Simulation summary

hydroxylated m-HfO2(001) at a bridging OH coverage of 7.6 nm⁻², N atom (in C3H8HfN; bonded to 2 C and Hf) of the adsorbed product of the step O-H* + (O)2Hf(NEtMe)2* → (O)3Hf(NEtMe)* + HNEtMe (earlier: Hf(NEtMe)4 binds at O-H and loses NEtMe as HNEtMe, then the grafted group loses NEtMe as HNEtMe to another O-H), 0.95 nm⁻² coverage
functional: PBEsol ΔSCF on r2SCAN+rVV10 geometries
remark: its lab check passed, but had no case like this; the product may have lower forms
EB(N 1s) (adsorbate-free surface E_vac = 0, calibrated to one experimental line): 402.86 eV

clean (0001) surface of β-Si3N4, surface N atom (bonded to 2 Si, and to Si of the adsorbate; 0.1 Å below the adsorbate-free surface's top heavy atom; one of 2 alike) beside intact adsorbed Si2Cl6, 0.67 nm⁻² coverage
functional: HSE06 ΔSCF on r2SCAN+rVV10 geometries
remark: its lab check passed, but had no case like this; the surface is metastable, as it has a lower form; partly dissociated, with a bond stretched by over 18%; at best metastable, as a reacted form is lower
EB(N 1s) (adsorbate-free surface E_vac = 0, calibrated to one experimental line): 402.87 eV
EB(N 1s) − EB(substrate N 1s): 0.21 eV